Calculations on RhCoFe₂P₂ in Pmc2₁, No. 26 with r²SCAN yield a plasma energy ħω_p of 1.93 eV, an rms electron group velocity at EF of 1.82 ×10⁵ m/s, a ρ0 × λ of 27.1 ×10⁻¹⁶ Ω m², a minimum plasma frequency of 1.51 eV, a largest principal plasma frequency of 2.30 eV and a ρ0λ along the best axis of 18.8 ×10⁻¹⁶ Ω m².
With r²SCAN, we obtain for In₂Co₃Ta in P4/mmm, No. 123 a largest on-site spin moment (sphere-integrated) of 1.18 Bohr magnetons.
With r2SCAN+U shifted to the HSE06 gap, we obtain for LaNiO₄ in P1̄, No. 2 a theoretical absorption onset relative to the band gap of 0.28 eV, an energy at which direct absorption first reaches 10 per micrometre of 3.02 eV, a coefficient of direct absorption for 589 nm light of 0.00 per μm and a limiting efficiency of a 0.5-micrometre-thick solar cell based on the direct absorption spectrum of 7.5 %.
With r²SCAN, we obtain for 2H-AgInO2 in P63/mmc a Vzz(Ag) of -19.5 ×10²¹ V/m², a ηQ(Ag) of 0.00, a Vzz(In) of 7.25 ×10²¹ V/m², a ηQ(In) of 0.00, a magnitude of CQ(In) of 135 MHz and a highest NQR transition frequency for In of 22.5 MHz.